monoclinic ZrO2, substitutional Al impurity at the Zr site next to a substitutional Cl impurity at the O site (AlZr–ClO), charge -1, spin 1/2, on the O site with 3 Zr at a mean 2.09 Å, about C1 symmetry, nucleus: Zr with 7 O at 2.05 to 2.31 Å, 5.65 Å from the atom with the most spin by HSE (remark: not checked against measurements) → quadrupole coupling eQVzz/h of ⁹¹Zr -26.0 MHz, field-gradient asymmetry η 0.22